Simulation summary

| crystal | space group | theory | remark | formation energy referenced to the P-1 phases of RaI4 and RaBr4 [meV per atom] |
|---|---|---|---|---|
| RaI3Br | P1 | GGA-PBEsol | doubtful: the cell and its end members may not have kept one structure | -15.12 |